First-principles data

At the PET-OMat-S (machine-learned potential) level, PbSO3 (P21/m) (+2% uniaxial strain along [001]) shows a strain energy per atom of 0.743 meV atom⁻¹ and a uniaxial tensile stress (negative in compression) of 0.780 GPa.